Computed values

(110) face of silicon with F at a coverage of 0.8 nm⁻² substituting for H in an original termination of one H per outermost atom, recoil ejection of SiF from the surface, SiF recoiling as a unit along the outward normal, bound to the surface by 3 Si–Si bonds, its Si initially 1.31 Å below the uppermost atom, 1.25 nm² supercell at 0 K by r2SCAN -> average Si-Si bond length to the surface before the kick 2.34 angstrom, initial Si-F bond length within the group 1.63 angstrom, initial net Bader charge of the group 0.01 e